Calculated properties

[HSE06] AuCuBi₂O₂Se₂ [#115]: calculated smallest direct gap = 1.078 eV, hole mass (harmonic mean over directions) = 0.395 m_e